r2SCAN+D3(BJ) gives Si2Te3S (space group Cm) (remark: doubtful: the cell and its end members may not have kept one structure) a ΔE_mix vs. Ibam SiS₂ and Ibam SiTe₂ of 25.88 meV per atom.